Task: estimate the r2SCAN+rVV10 result for triclinic C20H20F6O4PS8 [#2].
Answer: oxygen 2p occupation number per atom 4.0, normalized first moment of the occupied O 2p projected density of states about E_F -6.52 eV, sulfur 3p occupation number per atom 3.7, normalized first moment of the occupied S 3p projected density of states about E_F -5.50 eV, fluorine 2p occupation number per atom 5.4 and normalized first moment of the occupied F 2p projected density of states about E_F -6.68 eV

Task: estimate the DFT-r2SCAN result for tetragonal GaRh4Si3Y2 [#115].
Answer: ω_p 4.07 eV, rms electron group velocity at E_F 4.29 ×10⁵ m/s, product of electrical resistivity ρ and carrier mean free path λ 14.0 ×10⁻¹⁶ Ω m², lowest plasma frequency ω_p 2.52 eV, plasma frequency along the direction where it is highest 4.65 eV and ρλ along the most favorable axis 10.9 ×10⁻¹⁶ Ω m²

Task: estimate the DFT-r2SCAN result for orthorhombic GeIn2Ir2RhY3 [#38].
Answer: yttrium 4d occupation number per atom 2.0, normalized first moment of the occupied Y 4d projected density of states about E_F -2.68 eV, rhodium 4d occupation number per atom 8.4, normalized first moment of the occupied Rh 4d projected density of states about E_F -2.53 eV, iridium 5d occupation number per atom 8.2 and normalized first moment of the occupied Ir 5d projected density of states about E_F -2.43 eV

Q: What does DFT-r2SCAN give for tetragonal MnNiRuZn [#99]?
A: The zinc 3d occupation number per atom is 10 and the normalized first moment of the occupied Zn 3d projected density of states about E_F is -7.21 eV.

Q: What does DFT-r2SCAN give for tetragonal Au2Sc2Zr [#127]?
A: The interband ε_2 at 3 eV is 9.3 and the interband ε_2 at 5 eV is 4.9.

Task: estimate the DFT-HSE06 result for triclinic Au5GaIn2 [#1].
Answer: calculated VBM–CBM gap 0.0 eV

Q: What does DFT-r2SCAN give for NiPtZnAl [P4mm]?
A: The reflectance at 450 nm is 40 %, the reflectance at 550 nm is 48 %, the reflectance at 633 nm is 56 % and the reflectance at 650 nm is 58 %.

Q: What does DFT-r2SCAN give for Cu6OF11 [P1]?
A: The max. atomic-sphere spin moment m_s is 0.88 μB.

Task: estimate the DFT-r2SCAN result for tetragonal Au2BaGe2 [#139].
Answer: interband ε_2 at 0.5 eV 35, interband ε_2 at 0.75 eV 36, interband ε_2 at 1 eV 28, interband ε_2 at 1.25 eV 17, interband ε_2 at 1.5 eV 12 and interband ε_2 at 2 eV 8.2

Task: estimate the r2SCAN+rVV10 result for Ru(HF2)F3 [C2/c].
Answer: average spin moment m_s per Ru site including the moments it induces 2 μB

Task: estimate the DFT-r2SCAN result for tetragonal CuGdNiSi2 [#119].
Answer: magnetic moment per atom 0.0 μ_B/atom

Q: What does DFT-r2SCAN give for monoclinic Bi2NbZr8 [#12]?
A: The elastic modulus c44 is 6.4 GPa, the elastic modulus c55 is 42.9 GPa, the elastic modulus c66 is 44.0 GPa, the elastic modulus c15 is -8.0 GPa, the elastic modulus c25 is 6.4 GPa and the elastic modulus c35 is 4.6 GPa.

Task: estimate the DFT-r2SCAN result for tetragonal MnPPd5 [#123].
Answer: DOS at the Fermi level 0.25 per eV per atom

Q: What does r2SCAN+U+rVV10 give for tetragonal Cl5NiRb2 [#107]?
A: The nearest-neighbour Ni–Cl distance is 2.23 Å and the nearest-neighbour Rb–Cl distance is 3.38 Å.

Q: What does DFT-r2SCAN give for Ba3Pt7Au2 [R-3m]?
A: The reflectance at 450 nm is 50 %, the reflectance at 550 nm is 55 %, the reflectance at 633 nm is 58 % and the reflectance at 650 nm is 59 %.

Task: estimate the DFT-HSE06 result for monoclinic BrCsF2Ge [#11].
Answer: calculated VBM–CBM gap 4.6 eV